Q: What does r2SCAN on r2SCAN+rVV10 geometries give for a surface Ru atom (bonded to 9 Ru, and to Cl of the adsorbate; level with the adsorbate-free surface's top heavy atom; one of 4 alike) beside reacted SiMe2Cl2 (split into C2H6ClSi (on Ru) and Cl (on Ru)) on Ru(0001) (clean surface) (adsorption density 0.99 nm⁻²) (remark: other products may be lower)?
A: The Bader charge of Ru (ground state) is 0.09 e and the Bader charge of Ru (with the core hole, counting its charge) is -0.19 e.

Q: What does optB88-vdW//rev-vdW-DF2 give for the (001) facet of θ-CuAl2, Al-terminated, with adsorbed OH (lateral cell area: 1.46 nm²) (remark: not checked against measurements)?
A: The mean formation energy per adsorbate (0.7 per nm², against H2O(g) and H2(g)) is -1.57 eV.

Task: estimate the scalar-relativistic CCSD(T) result for a pair of neutral Sc and Rb atoms in vacuum (lowest electronic state found, head-on collision, vs. center-of-mass energy) (remark: not checked against measurements).
Answer: distance of closest approach (at 1000 eV) 0.555 Å

Q: What does r²SCAN give for La,Ta-codoped polar orthorhombic ZrO2 (Pca2₁) with 3.12% La and 3.12% Ta on the cation sites (σ = 0, Zr30LaTaO64 SQS (one configuration), monodomain, direction 1 = longest axis, direction 3 = +P defined from the fluorite structure) (remark: not checked against measurements)?
A: The elastic constant C11 is 328 GPa, the elastic constant C22 is 379 GPa, the elastic constant C33 is 367 GPa, the elastic constant C23 is 126 GPa, the elastic constant C13 is 96 GPa and the elastic constant C12 is 128 GPa.

Task: estimate the r²SCAN result for Mo incorporated on the Nb sublattice (Mo_Nb) in diniobium nitride (P-31m) (remark: not checked against measurements).
Answer: solution energy (against bulk Mo and bulk Nb) 1.10 eV

Task: estimate the transition-state theory on optB88-vdW//r2SCAN+rVV10 result for HfCl4 adsorbed on a full inhibitor layer of ethanol (bound by EtOH → C2H5O* + ½ H2; 6.7 per nm²), less one molecule per cell, on bare W(110) slab (slab cell with a surface area of 1.48 nm²) (remark: not checked against measurements; it binds more strongly between the inhibitors; rates may be too high at low temperature; the reference layer relaxed to a lower form; with estimated vibrations).
Answer: log10 of the rate constant of molecular desorption in s⁻¹ (150 °C) 11.9 and log10 of the rate constant of molecular desorption in s⁻¹ (250 °C) 12.8

Task: estimate the DFT-LDA result for Al-doped rutile TiO2 with 2 Al replacing Ti and 1 O vacancy per 16 formula units ((110) film with 50% of its lattice mismatch to RuO2 taken up as strain, most stable arrangement identified, monoclinic Cm, axes as in ideal rutile, taking a ≤ b) (remark: not checked against measurements; the rutile cell can't hold a distortion that may lower it; for one orientation of the dopants; the cell is polar, so this may be a frozen ferroelectric's response; undoped rutile TiO2 comes out much too soft; includes local shifts around the defects).
Answer: ionic polarization from formal charges 12.9 μC/cm²

Task: estimate the HSE result for H at an interstitial site in amorphous In-Ga-Zn oxide (In:Ga:Zn = 5:1:3 at. ratio) (averaged over sites) (remark: a learned potential made the glass; not checked against measurements; only 4 of 24 sites gave a value; in r2SCAN it would probably ionise first at some sites; a larger cell would probably lower r2SCAN's barrier at most sites).
Answer: lowest single-hop barrier (charge -1, from H on metal to a hydroxyl) 0.97 eV